Computed values

We ran r2SCAN on Dy$_2$ThSi$_4$ (Immm) and found that its formation energy is -0.80 eV/atom.
When a (0 1 1) slab of HfGe (Immm) is calculated with r2SCAN, the surface energy is 1.31 J/m2.
We ran r²SCAN+rVV10 on Hg$_4$CdGa$_2$Te$_8$ (I-4m2) and found that its formation energy is -0.29 eV/atom.
We ran r²SCAN+rVV10 on Zr3BiTe (P4/nmm) and found that its net magnetic moment is 0.00 μB/atom.
We ran r2SCAN on Y$_8$RhPd$_8$Bi$_7$ (F-43m) and found that its formation energy is -0.93 eV/atom.
We ran r²SCAN+rVV10 on Cs$_2$GeTe$_4$ (Pnma) and found that its bulk modulus is 17 GPa.
We ran r²SCAN+rVV10 on Sr$_2$CuF$_6$ (Cmce) (remark: the magnetic order is undecided) and found that its largest atomic moment is 0.76 μB, its magnetisation is 0.09 T and its lead of parallel spins over the best other order is 0.0 meV per magnetic atom.
When ZrMoMn (Cmcm) is calculated with r2SCAN, the largest atomic moment is 2.80 μB, the magnetisation is 0.00 T, the size of the spin polarisation at Fermi level is 0.00 % and the lead of parallel spins over the best other order is -73 meV per magnetic atom.